| Formula | Symmetry | Functional | Plasma frequency [eV] | Rms Fermi velocity [×10⁵ m/s] | Resistivity times mean free path [×10⁻¹⁶ Ω m²] | Lowest plasma frequency [eV] | Highest plasma frequency [eV] | Resistivity times mean free path along best axis [×10⁻¹⁶ Ω m²] |
|---|---|---|---|---|---|---|---|---|
| Nb14WGe | Cmmm | r2SCAN meta-GGA | 4.91 | 4.03 | 8.89 | 4.02 | 6.09 | 5.69 |
| V3Cr8Al | P3m1 | r2SCAN meta-GGA | 2.75 | 2.47 | 17.9 | 1.86 | 3.10 | 15.0 |